First-principles data

According to optB86b-vdW, a W-on-Nb substitution (W_Nb) in cubic Laves phase Co2Nb (1 in 8) has a near-Fermi-level density of states (DOS, window half-width ≈ 0.4 eV) of 1.559 states/eV per atom. At the PBEsol level, a N-on-O substitution (N_O) in UCs2O2Cl4 (#12) (25% N) shows a net μ_spin per cell of 1 μB.